[r2SCAN+rVV10] Zn(0001) on C49-structured HfSi2(101): work of adhesion W_ad (at most 2γ_metal) = 1.39 J/m^2